First-principles data

ScAgSe2 (P-3m1), +2.25% biaxial strain in the (10-10) plane by GGA-PBEsol (remark: doubtful: the gap is so narrow that the bands may be inverted) => hole mass (harmonic mean over directions) 0.238 m_e
tetragonal Al$_{4}$GaN$_{5}$ (I4/m, tetragonal) by PET-MAD-S 1.6 (machine-learned potential) => elastic constant C44 275.2 GPa, Poisson's ratio (Hill average) 0.198, longitudinal speed of sound in a polycrystal 10.23 km/s, transverse speed of sound in a polycrystal 6.277 km/s, elastic Debye temperature 1012 K